Calculated properties

monoclinic HfO2 in No. 14, sulfur–titanium complex (S_{O}–Ti_{Hf}), defect charge +2, O site with CN = 3, host d(O–Hf) = 2.04–2.14 Å | r²SCAN | O Bader charge (one atom, 1.9 Å from the defect center) -1.20 e | O QTAIM charge (single atom, 2.2 Å from the defect centre, lower-valued of 2 site types there) -1.33 e | O QTAIM charge (single atom, 2.2 Å from the defect centre, higher-valued of 2 site types there) -1.27 e | O Bader charge (one atom, 2.7 Å from the defect center) -1.30 e | Hf Bader charge (one atom, 2.8 Å from the defect center) 2.61 e | O Bader charge (one atom, 2.9 Å from the defect center) -1.28 e